Calculated properties

* methylated a-SiO2 slab modeling SiOCH, bearing 2.8 Si-CH3 groups and 1.4 OH groups per nm², reaction O-H* + Co(iPr-amd)2 → O-Co(iPr-amd)* + HiPr-amd (Co(iPr-amd)2 = bis(N,N'-diisopropylacetamidinato)cobalt) at a full inhibitor layer of (dimethylamino)trimethylsilane (bound by SiMe3(NMe2) + H* → SiC3H9* + C2H7N; 0.7 per nm²), 1.45 nm² cell: ωB97M-V//r2SCAN+rVV10 (remark: not checked against measurements; one patch of a glass that a learned potential made; the slab may have a lower form) net reaction energy with reactants and products at infinite separation 0.28 eV